Simulation summary

compound  space group  functional  density [g/cm³]  energy above competing phases [meV/atom]  cohesive energy [eV/atom]  states at Fermi level [per eV per atom]
Ta2Ni5Pd  P4/mmm  DFT-r2SCAN  12.56  47  5.73  0.36